Computed values

Calculations on Na4SnO4 [P-1] (-3% uniaxial strain along [001]) with DFT (PBEsol) yield a longest Na bond length in the first coordination shell of 2.631 Å and a strain averaged over the two transverse directions of 0.967 %.
With DFT (PBE), we obtain for Na<sub>2</sub>AgBi<sub>3</sub>S<sub>6</sub> [C2/m] (-0.5% (001) biaxial strain) a longest Na bond length in the first coordination shell of 2.974 Å and a strain perpendicular to the (001) plane of 0.562 %.
With DFT (PBEsol), we obtain for NaH2AlCO5 [Imma] (+1% uniaxial strain along [001]) a longest Na bond length in the first coordination shell of 2.449 Å and a strain averaged over the two transverse directions of -0.367 %.
With PBE+D3(BJ), we obtain for sodium tetrahydroxoborate [P2<sub>1</sub>/c] (under 1 GPa) a longest Na bond length in the first coordination shell of 2.470 Å and a volumetric strain of -2.976 %.
With DFT (LDA), we obtain for NaTiSSe [Pmm2] (+2% (001) biaxial strain) a longest Na bond length in the first coordination shell of 2.799 Å and a strain perpendicular to the (001) plane of -2.251 %.
With DFT (r2SCAN), we obtain for Na<sub>2</sub>H<sub>3</sub>CO<sub>4</sub>F [P2<sub>1</sub>/m] (-1% (010) biaxial strain) a longest Na bond length in the first coordination shell of 2.451 Å and a strain perpendicular to the (010) plane of 0.688 %.
With DFT (PBEsol), we obtain for Na3SbAs2Cl2 [Fmm2] (at 1.5 GPa) a longest Na bond length in the first coordination shell of 3.457 Å and a volumetric strain of -5.161 %.
With DFT (PBEsol), we obtain for sodium chromium oxide [C2/m] (+3% (001) biaxial strain) a longest Na bond length in the first coordination shell of 2.374 Å and a strain perpendicular to the (001) plane of -1.800 %.
Calculations on Na<sub>3</sub>Ag<sub>2</sub>F<sub>5</sub> [Immm] (-2% axial strain in the [001] direction) with DFT (PBE) yield a longest Na bond length in the first coordination shell of 2.451 Å and a strain averaged over the two transverse directions of 0.766 %.
With DFT (PBEsol), we obtain for RbNaLi2O2 [Pmn21] (-1.2% uniaxial strain along [001]) a longest Na bond length in the first coordination shell of 2.518 Å and a strain averaged over the two transverse directions of 0.089 %.
Calculations on NaLiCo<sub>2</sub>O<sub>4</sub> [Pmm2] (-0.8% axial strain in the [001] direction) with DFT (PBEsol) yield a longest Na bond length in the first coordination shell of 2.302 Å and a strain averaged over the two transverse directions of 0.149 %.